SCAN predicts that a freestanding sheet of strontium magnesium bismuth iodide SrMgBiI (space group R3̄m) (layer count 2) has an ionisation energy of 5.10 eV.
SevenNet-0+D3(BJ) (machine-learned potential) gives neutral lithium at an interstitial site (Liᵢ) in LaBrI₂ (space group P2₁/m) (32-atom supercell, elemental reference states) an energy of formation of -0.99 eV.
r2SCAN+SOC gives a neutral zirconium monovacancy (V(Zr)) (11-fold site) in zirconium palladium antimonide Zr₃Pd₄Sb₄ (space group P1) (33-atom supercell) a density of states within about 0.4 eV of the Fermi energy of 0.445 states/eV per atom.
r2SCAN gives an iron-on-iridium substitution (Fe(Ir)) in L12 Ir₃V (16.7% Fe doping) (remark: doubtful) a lattice parameter a of 3.796 angstrom, a doped-site bond distance d_avg, averaged over the 12 nearest neighbours of 2.684 angstrom and a relative change in volume per atom of -1.098 %.
r2SCAN predicts that the (11-20) surface of Mo2CSi (space group P-6m2) (8.9 Å film) has a WF of 4.23 eV.
DSH predicts that Ge substituting for C (site 1 of 2) in NaLa2C3O9F (space group P-6m2) (1 in 9) has a calculated widest DOS gap near the Fermi level E_F of 8.072 eV and a calculated energy gap between occupied and unoccupied states of 8.072 eV.
LDA+U+SOC gives the (100) facet of CuGdOSe (space group P4/nmm) (film 3.9 angstroms in thickness) a largest atomic spin magnetic moment of 6.819 μB and a largest single-atom μ_orb (magnitude) of 0.013 μB.
vdW-DF2 predicts that a manganese-on-cobalt substitution (Mn(Co)) in intermetallic TiRhCoIn (space group I4̄m2) (1 in every 8 substituted) (remark: doubtful: it includes the strain energy of another functional's geometry) has a ΔE_sub of 0.42 eV.
HSEsol predicts that the (110) facet of rocksalt AmP (film 11.9 angstroms in thickness) has a calculated electronic band gap of 0.00 eV.
HSE06 gives the (001) facet of intermetallic PdNi₄Cu₄ (space group I4/mmm) (film 5.3 angstroms in thickness) a magnetization M of 0.40 μB per atom.
MS2 gives a neutral sulfur monovacancy (V(S)) in shandite Sn₂Co₃S₂ (28-atom supercell, elemental reference states) (remark: doubtful: it includes the strain energy of another functional's geometry) an energy of formation of 1.00 eV.
HSE06 predicts that the (101̄0) facet of scandium manganese germanide ScMnGe (space group P6̄2m) (film 11.3 angstroms in thickness) has a density of states within about 0.2 eV of the Fermi energy of 0.433 states/eV per atom, a spin polarisation of the electronic states near the Fermi level of -40.08 % and a largest atomic spin magnetic moment of 4.014 μB.